First-principles data

C4H20Cl6Ir2O6 (P-1), under uniaxial strain of -3% in the [100] direction by r²SCAN+rVV10+SOC (remark: doubtful) → electron band mass 3.85 mₑ